Calculated properties

| crystal | symmetry | theory | bulk modulus [GPa] |
|---|---|---|---|
| orthorhombic Y4SnCBi | Cmcm, No. 63 | r²SCAN | 69 |
| BaLaPd2Zn2 | P-3m1 | r²SCAN | 57 |
| trigonal Ba6RhPtAu | P-31c, No. 163 | r²SCAN | 20 |
| RuZn3 | I4/mmm | r²SCAN | 152 |